Computed values

With PBEsol, we obtain for Na4SeS (Pmmn) (2 + 2 superlattice) a calculated E_gap of 2.10 eV.
Calculations on Al2InNAs2 (Imm2) with r²SCAN+SOC yield a calculated E_gap of 0.46 eV.
With HSE06, we obtain for AlFe2Zr2 (Immm) (+3% uniaxial strain parallel to [100]) a calculated E_gap of 0.00 eV.
Calculations on SnSi5 (I-4m2) (+3% uniaxial strain along [001], other dimensions held) with GW (G₀W₀@HSE06) yield a calculated E_gap of 0.91 eV.
Calculations on Be3HgS2Se2 (Pmm2) (+0.8% (001) biaxial strain) with r2SCAN yield a calculated E_gap of 1.89 eV.
With HISS, we obtain for Ru2CaGeAs (I4mm) (lattice parameters set to SrRu2GeAs values) a calculated E_gap of 0.00 eV.
Calculations on tetragonal BiOCl (P4/nmm) with HSE06+D3 yield a calculated E_gap of 3.60 eV. Measurements on it find a band gap of 3.46 eV (298 K, indirect, optical absorption).
Calculations on Al3Ru2Ca (P4/mmm) with HISS yield a calculated E_gap of 0.00 eV.